DFT results

Q: What does rev-vdW-DF2//r²SCAN+rVV10 give for the ligand transfer F* + AlCl2(CH3) → Cl* + AlFCl(CH3), which hands Cl to a top Al atom (originally bonded to 2 O and 2 F) on amorphous Al₂O₃ with 7.2 F/nm² (1.11 nm² cell) (remark: not checked against measurements; one patch of a glass that a learned potential made; the surface is metastable, as it has a lower form)?
A: The adsorption energy before reaction (negative if bound) is -1.66 eV, the reaction energy (from the separated reactants to the separated products) is -0.02 eV, the reaction energy (from the separated reactants to the adsorbed products, before desorption) is -1.25 eV and the desorption energy of the gaseous product is 1.24 eV.

Task: estimate the r²SCAN-D4//ωB97X-D3(BJ) result for gaseous YCl3(thf) (name: trichloro(tetrahydrofuran)yttrium) (remark: not checked against measurements).
Answer: vertical ionization energy 9.74 eV, adiabatic ionization energy 9.45 eV, adiabatic electron affinity 0.45 eV and anion vertical detachment energy 1.19 eV

Task: estimate the r²SCAN ΔSCF on HSE06 geometries result for an added O atom (bonded to 1 Si at 1.59 Å and 1 Ge at 1.87 Å with an angle of 123°; 0.3 Å into the Si0.75Ge0.25 from the Si0.75Ge0.25/SiO2 interface at the channel's upper face) at a Si dangling bond (backed by one Ge, one O and one Si) with added O (charge +1; 0.2 Å into the Si0.75Ge0.25 from the Si0.75Ge0.25/SiO2 interface at the channel's upper face) in a stack of HfO2/SiO2 on Si0.75Ge0.25(001) strained to Si (remark: atoms' shifts narrowly missed their lab check; one small model of the interface; the alloy is an ordered stand-in; the defect has rebonded away from its first site; includes this model's interface dipole).
Answer: core-level O 1s binding-energy shift (relative to the mean line inside the amorphous SiO2 on the channel's upper face without the defect) -1.27 eV

Task: estimate the HISS result for a near-interface Si dangling bond backed by three Si, HfSiO₄ on Si(001) (0.6 Å into the Si from interface 1, the upper (001) face of Si against HfSiO4, total charge -1, reaction: Si-H + H in a bond of the channel → bare Si + H2) (remark: one path at one site in one model; the bonds that change differ from those named; an end point may not be fully relaxed; the same calculation in HSE06 missed its lab check).
Answer: forward barrier 1.13 eV, reverse barrier 1.06 eV and reaction energy (final less initial state) 0.08 eV